Simulation summary

We ran HSE06 on r²SCAN geometries on BN in the cubic F-43m structure with 6.25% of the B atoms replaced by Cd (5.3×10²¹ cm⁻³) (neutral dopants in a periodic supercell, undoped r2SCAN lattice parameters, without SOC) (remark: not checked against measurements; its carriers are neither clearly free nor bound; the valence band edge is ill-defined) and found that its theoretical first moment of the lowest minority-spin in-gap impurity band above the VBM is 0.38 eV, its theoretical bottom of the lowest minority-spin impurity band in the gap, above the valence band edge is 0.14 eV, its theoretical lowest spin-minority gap impurity band, upper edge above the VBM is 1.21 eV, its filling fraction of the lowest-lying minority-spin impurity band within the gap is 96 %, its localization on Cd of the lowest minority-spin impurity band in the gap is 24 % and its weight of the lowest minority-spin in-gap impurity band on the atoms neighboring Cd is 48 %.